DFT results

crystal	case	functional	remark	reaction threshold energy from thermochemistry at 0 K [eV]
dissociative attachment process e + C2F5I → I + C2F5⁻ in the gas phase	parent molecule: pentafluoroiodoethane	r2SCAN-D4//ωB97X-D3(BJ)	not checked against measurements	0.48
gas-phase dissociative electron attachment e⁻ + SnEt3 → SnEt2⁻ + C2H5	-	PBE0-D3(BJ)//ωB97X-D3(BJ)	not checked against measurements	0.66